First-principles data

formula & space group & theory & absorptive part ε$_2$ of the interband dielectric function averaged from 800 to 2500 nm \\
\hline
hexagonal Ga$_3$RhZr$_3$Ge$_2$ & P$\bar{6}$2m, no. 189 & r2SCAN & 32 \\
hexagonal GaRuHf & P$\bar{6}$2m, no. 189 & r2SCAN & 19 \\
monoclinic SnAuPd$_4$ & C2/m, no. 12 & r2SCAN & 34 \\
orthorhombic CuTa & Pmmn, no. 59 & r2SCAN & 26 \\